Computed values

Compound; Symmetry; System; Theory; Density of states within about 0.4 eV of the Fermi level [states/eV per atom]
Cu2 Se3 Si1; Imm2, orthorhombic; Se_Cu⁰, calculated in a cell of 30 atoms; HSE06 hybrid DFT; 0.205